HgBr2 (space group No. 36) (P = 3 GPa) was studied in r2SCAN+D3(BJ) (remark: doubtful; without LO-TO splitting), where its highest phonon wavenumber at q = 0 (without LO–TO splitting) equals 167 cm⁻¹.
Within r2SCAN+D3(BJ), C26H20N2O4Se4 (space group No. 15) (remark: without LO-TO splitting) is found to have a highest phonon wavenumber at q = 0 (without LO–TO splitting) of 3205 cm⁻¹.